First-principles data

rev-vdW-DF2 with spin-orbit coupling gives a bilayer of α-In2Se3-type Al2Te3 (fourfold side down) on α-In2Se3-type Al2Te3 (fourfold side up) in AcBbA BaAcB stacking (stacking sequence read from the bottom up, capital letters denote anions) (remark: not checked against measurements) a valence band maximum at the Γ point with respect to the top-surface vacuum level of -5.642 eV, a layer 1 character of the valence-band maximum (bottom layer = 1) of 50 %, a layer 2 character of the valence-band maximum (bottom layer = 1) of 50 %, a conduction band edge at a fraction 0.91 of the Γ→M path, referenced to the vacuum level above the slab of -4.935 eV, a CBM weight on layer 1 from the bottom of 50 % and a CBM weight on layer 2 from the bottom of 50 %. harmonic transition-state theory on optB88-vdW//rev-vdW-DF2 predicts that the reaction NiCp(NO)* → Ni(cyclo[CCHCHCHCH])(NO)* + H* on Al/Ni-terminated NiAl(110) precovered with 3.0 (Cp) per nm² (simulation cell of 1.64 nm² in the surface plane) (remark: the same calculation in rev-vdW-DF2 missed its lab check on clean surfaces' barriers; may be too fast, as any rise to the separated fragments isn't counted) has a log10(k_f/s⁻¹) at 200 °C of -5.5, a log10(k_f/s⁻¹) at 300 °C of -2.2 and a log10(k_f/s⁻¹) at 400 °C of 0.1.